1. La2CaAs2(100) surface (P4/mbm, No. 127), 4.0 Å thick: r²SCAN surface energy 1.23 J m-2
2. CoHfGe(001) surface (Pnma, No. 62), 3.6 Å thick: LDA (remark: doubtful: it includes the strain energy of another functional's geometry) surface energy 2.51 J m-2
3. HfBaAs2(11-20) surface (P63/mmc, No. 194), 6.0 Å thick: HSE06 (remark: doubtful: it includes the strain energy of another functional's geometry) surface energy 0.90 J m-2
4. CoNbGe(110) surface (F-43m, No. 216), 6.0 Å thick: r2SCAN+rVV10 (remark: doubtful: it includes the strain energy of another functional's geometry) surface energy 2.91 J m-2
5. scandium niobate (ScNbO4) (C2/c, No. 15), (110)-oriented surface, 9.0 Å thick: HSE06 surface energy 0.91 J m-2
6. Sr3InAlSi2 (Imm2), (010) surface, 4.8 Å film: r2SCAN+SOC (remark: doubtful: it includes the strain energy of another functional's geometry) surface energy 0.77 J m-2
7. Ti2V2C3 (C2/m), (001) surface, 4.9 Å film: PBEsol surface energy 2.75 J m-2
8. Ti3Ni3GeSi2 (P-62m), (10-10) surface, 5.3 Å film: MACE-MPA-0 (machine-learned potential) surface energy 2.52 J m-2
9. ScZrSe (P4/nmm), (101) surface, 10.4 Å film: TM (remark: doubtful: it includes the strain energy of another functional's geometry) surface energy 1.78 J m-2
10. Fe2BaSi2(100) surface (I4/mmm, No. 139), 8.1 Å thick: LDA (remark: doubtful: it includes the strain energy of another functional's geometry) surface energy 1.45 J m-2
11. aluminum arsenate (AlAsO4) (P21, No. 4), (100)-oriented surface, 8.9 Å thick: r2SCAN+D4 (remark: doubtful: a missing or small moment may come from starting with too little spin, or none) surface energy 2.23 J m-2
12. InPtMg2Sr(100) surface (I4mm, No. 107), 8.7 Å thick: PBEsol surface energy 0.85 J m-2
13. Ni2Ti3Si4(001) surface (C2/m, No. 12), 6.8 Å thick: MACE-MPA-0 (machine-learned potential) surface energy 2.25 J m-2
14. Cd4AsSe2I(100) surface (I-42m, No. 121), 15.6 Å thick: HSE06 surface energy 0.35 J m-2
15. Ta2Ru3Al (P4/mmm), (110) surface, 8.8 Å film: MACE-MPA-0 (machine-learned potential) surface energy 2.08 J m-2
16. Ru7Nb6Ta(100) surface (C2/m, No. 12), 9.2 Å thick: r²SCAN surface energy 2.72 J m-2
17. RhTi2(110) surface (I4/mmm, No. 139), 4.3 Å thick: vdW-DF-cx (remark: doubtful: it includes the strain energy of another functional's geometry) surface energy 2.53 J m-2
18. NiIrY2(100) surface (P21/m, No. 11), 15.6 Å thick: HSE06 (remark: doubtful: it includes the strain energy of another functional's geometry) surface energy 0.96 J m-2
19. VCa2O4(010) surface (Pbam, No. 55), 13.7 Å thick: LDA+U (remark: doubtful: it includes the strain energy of another functional's geometry) surface energy 1.61 J m-2
20. Ag3Ti2(110) surface (P4/nmm, No. 129), 4.7 Å thick: PBEsol+SOC (remark: doubtful: it includes the strain energy of another functional's geometry) surface energy 1.50 J m-2
21. Ti3NbFe2 (P4/mmm), (110) surface, 8.3 Å film: MACE-MPA-0 (machine-learned potential) surface energy 2.06 J m-2
22. Na5H4F(110) surface (C2/m, No. 12), 9.5 Å thick: WC (remark: doubtful: it includes the strain energy of another functional's geometry) surface energy 0.58 J m-2
23. W3B2(101) surface (P4/mbm, No. 127), 5.6 Å thick: HSE06 (remark: doubtful: it includes the strain energy of another functional's geometry) surface energy 3.59 J m-2
24. Ag2CaS2(10-11) surface (P-3m1, No. 164), 9.5 Å thick: r²SCAN surface energy 0.39 J m-2
25. Al5Pd6(001) surface (Immm, No. 71), 12.9 Å thick: HSE06 (remark: doubtful: it includes the strain energy of another functional's geometry) surface energy 1.34 J m-2
26. BiZnSrSb(100) surface (I4/mmm, No. 139), 4.5 Å thick: r²SCAN surface energy 0.45 J m-2
27. WV2Si2(100) surface (P4/mbm, No. 127), 19.3 Å thick: r²SCAN surface energy 2.51 J m-2
28. AlTi2C(11-20) surface (R3m, No. 160), 9.1 Å thick: r2SCAN+D3(BJ)-ATM surface energy 2.73 J m-2
29. NiRh2(010) surface (Pmmn, No. 59), 9.2 Å thick: r2SCAN+rVV10 surface energy 2.97 J m-2
30. Zn4Rh2Mg3(100) surface (C2/m, No. 12), 8.3 Å thick: PET-OMat-S (machine-learned potential) surface energy 1.30 J m-2
31. PtCo2W(100) surface (I-4m2, No. 119), 5.5 Å thick: EAM (force field) surface energy 2.32 J m-2
32. Ni4PdCo(11-20) surface (P3m1, No. 156), 7.6 Å thick: PBEsol surface energy 2.33 J m-2